Simulation summary

NiSi2 in Fm-3m, free-standing 1.24 nm thick (111) film, 12 atomic layers, both faces Si-terminated and cut 0.78 Å above the next Ni layer, with 8 H atoms/nm² adsorbed in an ordered layer on the top face, 300 K, current along [10-1], by projection on atomic spheres | r2SCAN | ballistic conductance projected onto layer 6 from the top (Si), normalised to the total 3.1 % | ballistic conductance projected onto layer 7 from the top (Si), normalised to the total 5.1 % | ballistic conductance projected onto layer 8 from the top (Ni), normalised to the total 13.7 % | ballistic conductance projected onto layer 9 from the top (Si), normalised to the total 4.1 % | ballistic conductance projected onto layer 10 from the top (Si), normalised to the total 3.2 % | ballistic conductance projected onto layer 11 from the top (Ni), normalised to the total 20.3 %
amorphous ZrSiO4, reaction Si-O + H2O → Si-OH + H-O of one molecule with one Si-O bond, at one 1.58 Å bond picked as typical, with the attacked Si bonded to 4 O, and the leaving O to 1 Si and 1 Zr at an angle of 140° to the bond | transition-state theory on r2SCAN+rVV10 (remark: not checked against measurements; a learned potential made the glass; other bonds change too; the search is unsure in glasses with a metal; includes the molecule's move from another atom, where it may react more easily; the attacked bond doesn't fully break; no tunnelling or back reaction) | log10 of the reaction rate constant k in s⁻¹ at 400 °C, starting from the molecular precursor state beside the bond -2.1 | log10 of the reaction rate constant k in s⁻¹ at 900 °C, starting from the molecular precursor state beside the bond 4.4
dissociation of HfClBr₃ into HfBr₃ and Cl in the gas phase | B2GP-PLYP-D3(BJ)//ωB97X-D3(BJ) (remark: not checked against measurements) | bond strength (BDE, 0 K) 5.26 eV
2×1-reconstructed Si(100) slab with both atoms of every dimer singly H-terminated, O atom (in C2H5O; bonded to C, and to Si of the surface) of reacted MeCHO (turned into C2H5O (with H from the slab, on Si)), 0.85 nm⁻² coverage | PBEsol ΔSCF on r2SCAN+rVV10 geometries (remark: other products may be lower) | O 1s binding energy (referenced to the vacuum level of the adsorbate-free surface, calibrated to one measured line) 536.29 eV